Task: estimate the r²SCAN+rVV10 result for monolayer GaTe on Co(10-10).
Answer: unrelaxed interfacial cleavage energy 1.038 J/m^2, interfacial spacing 2.257 Å, contact work function 4.819 eV and ΔE_vac on adding the sheet -0.650 eV

Q: What does r²SCAN+rVV10 give for orthorhombic SrRuO₃(010) grown on tetragonal Hg₂GeSe₄(001)?
A: The minimum distance across the interface d_min is 2.24 Å and the interface dipole barrier is 0.39 eV.

Q: What does HSE06+SOC give for Ge/Al₀.₆₈₇₅Ga₀.₃₁₂₅P₀.₈₁₂₅Sb₀.₁₈₇₅, pseudomorphic on Ge(110) (remark: this method failed a lab check: barrier for electrons)?
A: The conduction band step from Ge to Al₀.₆₈₇₅Ga₀.₃₁₂₅P₀.₈₁₂₅Sb₀.₁₈₇₅ is -0.049 eV.

Q: What does r²SCAN with hybrid band edges give for amorphous Ga0.9La0.1O1.09N0.27 on 4H-SiC (remark: a learned potential made the glass)?
A: The ΔE_v (barrier for holes) is 1.62 eV.